Computed values

At the DFT (r2SCAN) level, the 121Sb Mössbauer spectrum of MgV2Rh3Sb3 in Cc shows a mean IS (vs. InSb) of 2.44 mm/s. According to DFT (r2SCAN), SrCa2Pd7B2 in R-3m has a principal component of the electric field gradient at the strontium site of 10.6 ×10²¹ V/m², an EFG asymmetry parameter η at the Sr site of 0.00, a magnitude of e²qQ/h at the Sr site of 77.9 MHz, a maximum strontium nuclear quadrupole resonance (NQR) frequency of 13.0 MHz, a principal component of the electric field gradient at the calcium site of -0.52 ×10²¹ V/m² and an EFG asymmetry parameter η at the Ca site of 0.00. According to DFT (r2SCAN), Y<sub>2</sub>ScAs<sub>2</sub> in #127 has an imaginary part of the interband dielectric function at 3 eV of 12 and an imaginary part of the interband dielectric function at 5 eV of 11. According to DFT (r2SCAN), Hf<sub>4</sub>SnGeN<sub>2</sub> in #187 has a principal component of the electric field gradient at the tin site of -23.1 ×10²¹ V/m², an EFG asymmetry parameter η at the Sn site of 0.00, a principal component of the electric field gradient at the germanium site of -15.3 ×10²¹ V/m², an EFG asymmetry parameter η at the Ge site of 0.00, a magnitude of e²qQ/h at the Ge site of 72.5 MHz and a maximum germanium nuclear quadrupole resonance (NQR) frequency of 12.1 MHz. At the DFT (r2SCAN) level, K<sub>2</sub>LiIrH<sub>6</sub> in #164 shows a formation energy from the elements of -0.5 eV atom⁻¹. At the DFT (r2SCAN) level, Zr in #194 shows a reflectance at 450 nm of 57 %, a reflectance at 550 nm of 57 %, a reflectance at 633 nm of 57 % and a reflectance at 650 nm of 57 %. At the r²SCAN+rVV10 level, C<sub>20</sub>H<sub>20</sub>Cl<sub>2</sub>CoN<sub>4</sub>O<sub>10</sub> in #2 shows a N 2p orbital occupancy per atom of 3.4, a mean energy of the filled nitrogen 2p states measured from the valence band edge of -4.90 eV, a H 1s orbital occupancy per atom of 0.6, a mean energy of the filled hydrogen 1s states measured from the valence band edge of -6.83 eV, a Co 3d orbital occupancy per atom of 7.2 and a mean energy of the filled cobalt 3d states measured from the valence band edge of -1.72 eV. At the DFT (r2SCAN) level, Y<sub>3</sub>MgRh<sub>2</sub> in #72 shows a C<sub>abs</sub>/V of a small sphere in water (400–700 nm) of 21 μm²/μm³ and a C<sub>abs</sub>/V of a small sphere in water (700–1350 nm) of 4.9 μm²/μm³. At the r²SCAN+rVV10 level, the 155Gd Mössbauer parameters of BaGdCuSe<sub>3</sub> in #63 shows an isomer shift δ at the Gd site referred to a source embedded in SmPd<sub>3</sub> of 0.55 mm/s, a Mössbauer quadrupole coupling of gadolinium of 1.08 mm/s, a principal component of the electric field gradient at the gadolinium site of 2.46 ×10²¹ V/m² and an EFG asymmetry parameter η at the Gd site of 0.48. At the DFT (r2SCAN) level, IrPtZn<sub>4</sub>Ge<sub>2</sub> in #187 shows an electronic DOS at the Fermi energy of 0.17 per eV per atom. According to r²SCAN+U, Tl<sub>2</sub>MgNp<sub>3</sub>O<sub>12</sub> in #2 has a formation energy from the elements of -2.4 eV atom⁻¹. According to r²SCAN+rVV10, C<sub>18</sub>H<sub>20</sub>N<sub>2</sub>O<sub>4</sub>S<sub>2</sub> in #2 has a first-order pressure coefficient of the electronic gap of -136 meV/GPa, a computed volume deformation potential of the band gap a<sub>V</sub> of 1.74 eV, a computed derivative of the smallest direct gap with respect to ln V of 1.19 eV and an inverse volume compressibility of 12.8 GPa. At the DFT (r2SCAN) level, VMo<sub>2</sub>Cr in #225 shows a mean Bader basin volume V<sub>Bader</sub> of V of 10.4 Å3, a mean Bader basin volume V<sub>Bader</sub> of Mo of 16.7 Å3 and a mean Bader basin volume V<sub>Bader</sub> of Cr of 11.7 Å3. According to r²SCAN+rVV10, Fr<sub>2</sub>TaBr<sub>6</sub> in #225 has an abs(m<sub>spin</sub>) on Ta (SOC) of 0.60 μB and a net spin moment μ<sub>S</sub> from a spin-orbit calculation of 0.97 μB per formula unit. According to DFT (r2SCAN), Sr<sub>2</sub>ZnSi<sub>3</sub> in #69 (remark: metallic, and in good metals electrons carry most of the heat) has a bulk-to-shear modulus ratio of 1.29, a longitudinal speed of sound of 5.71 km/s, a shear sound velocity of 3.53 km/s, an average sound velocity of 3.89 km/s, a Θ<sub>D</sub> of 407 K and a minimal lattice thermal conductivity (k<sub>min</sub>) of 0.88 W m-1 K-1. At the DFT (r2SCAN) level, CaYCu2Si2 in P-3m1 shows a volume of 19 Å³/atom.